{"formula": "(110)-oriented SRO surface", "sg": "#8", "case": "Sr termination above O and Sr, from the bulk band edges", "xc": "HSE", "E_vac − E_VBM [eV]": 3.32}
{"formula": "(10-10)-oriented Na1 S7 Si1 Sm3 surface", "sg": "#173", "case": "a half layer of Na termination above S, from the bulk band edges", "xc": "HSE", "remark": "4f levels left out", "E_vac − E_VBM [eV]": 4.57}
{"formula": "(001)-oriented Al1 Ni1 O6 Y2 surface", "sg": "#14", "case": "a half layer of O termination above NiAl, from the bulk band edges", "xc": "r2SCAN+U", "E_vac − E_VBM [eV]": 6.10}
{"formula": "(001)-oriented Al1 Cl4 In1 surface", "sg": "#62", "case": "2 Cl termination above In, Al and Cl, from the bulk band edges", "xc": "r2SCAN+rVV10", "E_vac − E_VBM [eV]": 6.68}
{"formula": "(10-1)-oriented Ca1 O11 P4 surface", "sg": "#14", "case": "a half layer of O termination above a half layer of O and PO, from the bulk band edges", "xc": "r²SCAN", "E_vac − E_VBM [eV]": 8.94}
{"formula": "double perovskite Ba2MnMoO6", "sg": "Fm-3m", "case": "(110) surface, ending in 2 O over Ba2MnMoO2, from the bulk band edges", "xc": "r2SCAN+U", "E_vac − E_VBM [eV]": 5.02}
{"formula": "(100)-oriented defect chalcopyrite zinc aluminum telluride surface", "case": "2 Te termination above ZnAl2, from the bulk band edges", "xc": "r2SCAN+rVV10", "E_vac − E_VBM [eV]": 6.11}
{"formula": "(111)-oriented Ge1 Sn1 Sr2 Te4 surface", "sg": "#10", "case": "Ge1 Sn1 Sr2 Te4 termination above Ge1 Sn1 Sr2 Te4, from the bulk band edges", "xc": "HSE", "E_vac − E_VBM [eV]": 4.38}
{"formula": "(110)-oriented Mg4 S1 Se3 surface", "sg": "#31", "case": "MgS termination above MgSe, from the bulk band edges", "xc": "HSE", "E_vac − E_VBM [eV]": 6.79}
{"formula": "Ag3Ga2AlSe6", "sg": "I-4", "case": "(103) surface, ending in 3 Ag over 3 Se, 3 Ag, 3 Se and GaAl2, from the bulk band edges", "xc": "HSE", "E_vac − E_VBM [eV]": 5.95}
{"formula": "In2BP3O12", "sg": "P63/m", "case": "(10-11) surface, ending in half a plane of O over P, from the bulk band edges", "xc": "HSE", "E_vac − E_VBM [eV]": 9.20}
{"formula": "Cs3AlO3", "sg": "P21/c", "case": "(100) surface, ending in Cs over O, from the bulk band edges", "xc": "HSE", "E_vac − E_VBM [eV]": 3.23}
{"formula": "(011)-oriented Cs1 S4 Si1 Tb1 surface", "sg": "#19", "case": "S (out of 3 S) termination above a half layer of Tb, S, Si, 2 S (out of 3 S) and Cs, from the bulk band edges", "xc": "r2SCAN+rVV10", "remark": "4f levels left out", "E_vac − E_VBM [eV]": 6.05}
{"formula": "(110)-oriented Ca1 Mg3 N4 Si1 surface", "sg": "#88", "case": "Ca termination above Ca and N, from the bulk band edges", "xc": "HSE", "E_vac − E_VBM [eV]": 3.95}
{"formula": "(001)-oriented O4 V1 Zr1 surface", "sg": "#88", "case": "2 O termination above ZrV, from the bulk band edges", "xc": "HSE", "E_vac − E_VBM [eV]": 6.58}
{"formula": "(100)-oriented Hf1 Mg1 N2 surface", "sg": "#141", "case": "Hf1 Mg1 N2 termination above Hf1 Mg1 N2, from the bulk band edges", "xc": "HSE", "E_vac − E_VBM [eV]": 4.61}